Computed values

According to PBE, a neutral Cu interstitial in H6AlO4Cl [C2/c] (48-atom cell, from the pure elements) (remark: doubtful: it includes the strain energy of another functional's geometry) has a defect formation energy of 3.5 eV.
At the PBEsol level, Ge substituting for Ga (site 2 of 2) in InGa2AlO6 [R3] (1 in 8) shows a lattice constant a of 5.090 Å, a lattice constant c of 13.73 Å, a mean distance from the doped site to its 6 nearest neighbours of 1.945 Å and a change in volume per atom of 1.187 %.
According to LDA, the (1 0 0) TiWO₅ surface [Pmn2₁, #31] (d_slab = 5.7 Å) has an electron affinity of 5.6 eV.
At the PET-OMat-S+D3(BJ) (machine-learned potential) level, a substitutional B dopant in diamond (carbon) (substitution level 1/54) shows a substitution energy of 1.3 eV.
At the PBE level, Pb substituting for Ga in CuCd2GaSe4 [I-42m] (1 in 4) shows a substitution energy of 1.1 eV.
According to PBEsol, neutral Cd on the Ga site (site 1 of 4) in CdGa₄As₄Se [Cm, #8] (30-atom simulation cell) (remark: doubtful) has a net spin moment of the cell of 0.000 μB and a largest spin moment on one atom of 0.000 μB.
At the r²SCAN level, the (001) surface of NiAl2 [Immm] (12.0 Å film) (remark: doubtful: it includes the strain energy of another functional's geometry) shows a surface energy of 1.8 J/m2.
At the HSE06 level, a neutral Sr vacancy in cubic SrTiO3 [Pm-3m] (35-atom cell) shows a computed widest gap near the Fermi level of 2.845 eV, a computed gap between filled and empty levels of 0.000 eV, a net spin moment of the cell of 1.996 μB and a largest spin moment on one atom of 0.122 μB. As measured, undoped SrTiO3 (cubic perovskite, Pm-3m) has a band gap of 3.2 eV.
According to r²SCAN, a neutral Al self-interstitial in Mg₃GaAlO₆ [R3m, #160] (44-atom simulation cell) has a largest shift of a host atom of 1.322 Å.
According to RPBE+D3, a (0 0 1) slab of BeO (beryllium oxide) [P4₂/mnm, #136] (d_slab = 9.4 Å) has an electron affinity of 0.5 eV. Experimentally, BeO (P63mc) has an electron affinity of 1.5 eV.
According to SevenNet-l3i5 (machine-learned potential), the (010) surface of TiTaO4 [Cmmm] (10.1 Å film) has a surface energy of 0.5 J/m2.
At the r2SCAN+SOC level, the (11-20) surface of ZnSiBi2 [R3m] (9.0 Å film) (remark: doubtful) shows a density of states within about 0.2 eV of the Fermi level of 0.211 states/eV per atom.
At the PBEsol+D3 level, a sheet of ordered InSe₀.₅S₀.₅ [P3̄m1, #164] (2 ML) shows a hole mass (harmonic mean over directions) of 1.836 m_e.
At the PBEsol level, a (100) film of VO₂ (vanadium dioxide) (~9 Å thick) shows a net moment of 0.3 μB/atom.
According to PBEsol, a (111) film of AuGa₂ (~14 Å thick) has a work function of 4.3 eV.
At the r2SCAN+SOC level, Th4AsP3Te4 [I-42m] (remark: doubtful: the cell and its end members may not have kept one structure) shows an energy of mixing from ThAsTe and ThPTe in the P4/nmm structure of 2.301 meV/atom.
At the WC level, the (0 1 0) SnGeSi₄ surface [Imm2, #44] (hydrogen-terminated film, 12.0 Å thick) shows a computed smallest direct gap of 0.401 eV.
According to r²SCAN, Ge incorporated on the As sublattice (site 2 of 4) in GaAl₄PAs₄ [R3m, #160] (substitution level 1/16) (remark: doubtful: the moment doesn't fit the electron count, so bands are partly filled on this k-mesh) has a net spin moment of the cell of 0.556 μB and a largest spin moment on one atom of 0.082 μB.
At the GLLB-SC level, a sheet of SnO (tin monoxide) [Pmn2₁, #31] (3 ML) shows a mean electron mass of 0.39 m_e.
At the PBE+D3(BJ) level, a (11-20) film of AlBN₂ (approximately 9 Å thick, {110} in cubic notation) shows an ionization energy of 5.0 eV.
At the PBEsol level, Sc2YN3 [P-3m1] shows a density of states within about 0.4 eV of the Fermi level of 0.041 states/eV per atom.
According to PBEsol, CaZn₃Cu₂ [P6/mmm, #191] has a density of states within about 0.4 eV of the Fermi level of 0.436 states/eV per atom.
At the PBE level, vanadium incorporated on the Cr sublattice in Mo₃CrN₄ [P3̄m1, #164] (substitution level 1/4) (remark: doubtful) shows a net spin moment of the cell of 0.454 μB and a largest spin moment on one atom of 0.547 μB.
At the r2SCAN+rVV10 level, Pd3Cu3In2 [Pmm2] (remark: doubtful: it includes the strain energy of another functional's geometry) shows an energy of formation of -0.3 eV/atom.
At the PBEsol level, neutral Cu at an interstitial site in ZnO (zinc oxide) (zinc-rich, 36 atoms/cell) shows a defect formation energy of 3.3 eV.
At the PET-MAD-S 1.6 (machine-learned potential) level, a neutral S vacancy (site 6 of 8) in SnW2MoS8 [P3m1] (36-atom cell, from the pure elements) (remark: doubtful: it includes the strain energy of another functional's geometry) shows a defect formation energy of 3.0 eV.
At the LDA level, the (112̄0) TiWN surface [P3m1, #156] (d_slab = 6.0 Å) shows a density of states within about 0.2 eV of the Fermi level of 0.700 states/eV per atom.
At the PBEsol level, the (112̄0) ordered InP₀.₈Sb₀.₂ surface [R3m, #160] (d_slab = 4.2 Å) shows a mean distance to the nearest neighbour of 2.517 Å, a distance between the film's outermost nuclei of 3.321 Å and a shortest distance between two atoms of 2.480 Å.
At the r²SCAN level, the (112̄0) In₂GaSb₃ surface [P3m1, #156] (d_slab = 6.8 Å) shows an ionization energy of 4.8 eV.
According to SCAN, Ni incorporated on the Co sublattice in spherocobaltite (cobalt carbonate) (substitution level 1/8) has a net spin moment of the cell of 1 μB and a largest spin moment on one atom of 2.710 μB.
According to PBEsol, the (1 0 1) tetragonal thallium indium diselenide surface [I4/mcm, #140] (d_slab = 10.4 Å) has an electron affinity of 3.6 eV.
According to PBEsol, CrTaC2 [R-3m] has a density of states within about 0.2 eV of the Fermi level of 0.550 states/eV per atom, a mean Fermi velocity of 3.537 10⁵ m/s, a spin polarisation near the Fermi level of 32.58 % and a largest spin moment on one atom of 1.514 μB.